At the r2SCAN+SOC level, Pd<sub>4</sub>MgBa<sub>2</sub>Sb<sub>3</sub> (P-4m2, No. 115) shows a density of states within about 0.4 eV of the Fermi level of 0.429 states/eV per atom.

At the optB88-vdW level, Ga incorporated on the Si sublattice (Ga<sub>Si</sub>) (site 9 of 11) in Ge<sub>4</sub>Si<sub>11</sub>C (Pm, No. 6) (1 in 22) shows a density of states within about 0.4 eV of the Fermi level of 0.138 states/eV per atom.

According to r2SCAN+D3(BJ)-ATM, a neutral Pt interstitial in Pt3Ag3Te8 (R-3m) (28-atom cell) has a density of states within about 0.4 eV of the Fermi level of 0.461 states/eV per atom.

According to hybrid DFT (HSE06), Al<sub>5</sub>CuTi<sub>6</sub> (Cmmm, No. 65) has a density of states within about 0.4 eV of the Fermi level of 0.630 states/eV per atom.

At the hybrid DFT (HSE06) level, a neutral La monovacancy (V<sub>La</sub>) (next to 3 Bi and 3 Te) in Bi<sub>3</sub>La<sub>8</sub>Te<sub>4</sub>Se (R-3m, No. 166) (32-atom cell) shows a density of states within about 0.4 eV of the Fermi level of 0.375 states/eV per atom.

At the DFT-PBEsol level, Mn incorporated on the Co sublattice (Mn<sub>Co</sub>) (site 1 of 2) in orthorhombic Co<sub>2</sub>Si (1 in 16) shows a density of states within about 0.4 eV of the Fermi level of 0.928 states/eV per atom, a spin polarisation near the Fermi level of -2.31 %, a net spin moment of the cell of 6.009 μB and a largest spin moment on one atom of 2.414 μB.

At the DFT-PBEsol level, Mo<sub>3</sub>Nb<sub>2</sub>Si<sub>10</sub> (Fmmm, No. 69) shows a density of states within about 0.4 eV of the Fermi level of 0.247 states/eV per atom.

At the N12 level, Cu3Au-type Cu<sub>3</sub>Pt shows a density of states within about 0.4 eV of the Fermi level of 0.434 states/eV per atom.